- MoSeTe (No. 164): PBE+D3(BJ) average volume per atom 21.9 Å³ per atom
- Pb$_4$Au (No. 68): TPSS electronic density of states near the Fermi level (within about 0.2 eV) 0.517 states/eV per atom
- As2Te3, sheet, +1.2% biaxial strain in its plane: DFT (PBE) electron affinity χ 4.36 eV
- NiCuErSi$_2$ (No. 119): MACE-MPA-0 (machine-learned potential) K$_0$ 124 GPa
- GeSSe, ultrathin sheet: HSE03 (remark: doubtful: the step to a band edge, which was taken from another method's bands, may not hold here) IP 6.23 eV
- FePt6Zn5B3 (Cmcm): DFT (PBE) average volume per atom 13.5 Å³ per atom
- GaAlSb2 (Pmc21), +5.4% shear strain between [100] and [010]: PBE+D3(BJ) computed direct band gap 0.175 eV
- In$_2$CuGeO$_6$ (No. 187), +3% biaxial strain in the (11-20) plane: DFT (LDA) out-of-plane strain normal to (11$\bar{2}$0) -3.738 %
- tungstia (WO$_3$) (No. 63), +1.2% uniaxial strain along [001]: DFT (r2SCAN) unit-cell parameter a 5.446 angstrom, unit-cell parameter b 5.477 angstrom, cell length c 7.570 angstrom, D$_{calc}$ 6.819 g cm⁻³, mean nearest-neighbor separation 1.819 angstrom, d$_{min}$(W–first shell) 1.788 angstrom; vs experiment: unstrained WO3 (P21/c): density 7.16 g/cm³
- Ti5MoIr6 (Pm): DFT (PBEsol) electronic density of states near the Fermi level (within about 0.4 eV) 0.729 states/eV per atom
- TaHfSi$_2$ (No. 25), at 2.5 GPa: RPBE computed VBM–CBM gap 0.00 eV
- MoHfSi (No. 62), +3% biaxial strain in the (001) plane: DFT (LDA) (remark: doubtful: the average over energy may be far from the value at the Fermi level itself, and can even change the other way) electronic density of states near the Fermi level (within about 0.4 eV) 0.448 states/eV per atom